Computed values

Q: What does SCAN give for Sn (tin) (P6₃/mmc, #194)?
A: The near-Fermi-level density of states (DOS, window half-width ≈ 0.2 eV) is 0.056 states/eV per atom.

Task: estimate the WC result for Ga₃La₂Zn₅ (P-4m2, #115) (remark: doubtful).
Answer: near-Fermi-level density of states (DOS, window half-width ≈ 0.2 eV) 0.366 states/eV per atom

Task: estimate the WC result for NiRu₇ (P-6m2, #187) (biaxial ε∥ = -1.5%, (10-10) plane).
Answer: near-Fermi-level density of states (DOS, window half-width ≈ 0.2 eV) 1.098 states/eV per atom

Q: What does GGA-PBEsol give for Al₃CoMn₂ (P4/mmm, #123)?
A: The near-Fermi-level density of states (DOS, window half-width ≈ 0.2 eV) is 0.470 states/eV per atom, the spin polarization around the Fermi energy is -28.45 %, the Hill shear modulus is 96.14 GPa, the Hill Young's modulus EH is 237.9 GPa, the c11 is 311.4 GPa and the c12 is 71.35 GPa.

Task: estimate the HSE12s result for Se₂TeTi (Pm, #6) (remark: doubtful: the average over energy may be far from the value at the Fermi level itself, and can even change the other way).
Answer: near-Fermi-level density of states (DOS, window half-width ≈ 0.2 eV) 0.102 states/eV per atom

Task: estimate the MS-PBEl result for B₄Mn₂W (Immm, #71) (biaxial ε∥ = +3%, (010) plane).
Answer: near-Fermi-level density of states (DOS, window half-width ≈ 0.2 eV) 0.311 states/eV per atom, spin polarization around the Fermi energy -28.21 % and largest atomic spin magnetic moment 2.060 Bohr magnetons

Task: estimate the WC result for N₂TiV (R-3m, #166) (uniaxial [11-20] strain of +1.2%).
Answer: near-Fermi-level density of states (DOS, window half-width ≈ 0.2 eV) 0.549 states/eV per atom and average vF 4.614 10⁵ m/s

Task: estimate the DFT-LDA result for CrPS3 (C2/m).
Answer: near-Fermi-level density of states (DOS, window half-width ≈ 0.2 eV) 0.435 states/eV per atom, spin polarization around the Fermi energy 2.42 % and largest atomic spin magnetic moment 2.823 Bohr magnetons

Task: estimate the GGA-PBEsol result for Ir₃Mo (P6₃/mmc, #194) ((0001)-plane biaxial strain: -1.5%, cell clamped out of plane) (remark: doubtful: the average over energy may be far from the value at the Fermi level itself, and can even change the other way).
Answer: near-Fermi-level density of states (DOS, window half-width ≈ 0.2 eV) 0.555 states/eV per atom

Task: estimate the r²SCAN result for Ni₅Sc₄Y (P4/mmm, #123) (remark: doubtful).
Answer: near-Fermi-level density of states (DOS, window half-width ≈ 0.2 eV) 0.577 states/eV per atom

Task: estimate the DFT-LDA result for Al₄AsN₂Sb (Pmm2, #25) (biaxial ε∥ = -2%, (100) plane).
Answer: near-Fermi-level density of states (DOS, window half-width ≈ 0.2 eV) 0.261 states/eV per atom

Q: What does GGA-PBEsol give for PdPt₂Si₄ (R-3m, #166)?
A: The near-Fermi-level density of states (DOS, window half-width ≈ 0.2 eV) is 0.333 states/eV per atom.

Task: estimate the HSE result for Ag₂Mg₃SnZr₂ (Fmmm, #69).
Answer: near-Fermi-level density of states (DOS, window half-width ≈ 0.2 eV) 0.487 states/eV per atom

Task: estimate the HSE result for Ag₃AlLa₂Sn₄ (P-4m2, #115).
Answer: near-Fermi-level density of states (DOS, window half-width ≈ 0.2 eV) 0.179 states/eV per atom

Task: estimate the r²SCAN result for HfMoN₃W (Imm2, #44) (pressure: 5 GPa).
Answer: near-Fermi-level density of states (DOS, window half-width ≈ 0.2 eV) 0.482 states/eV per atom

Q: What does r2SCAN-L give for Ga₃Nb₂ (P-1, #2)?
A: The near-Fermi-level density of states (DOS, window half-width ≈ 0.2 eV) is 0.397 states/eV per atom.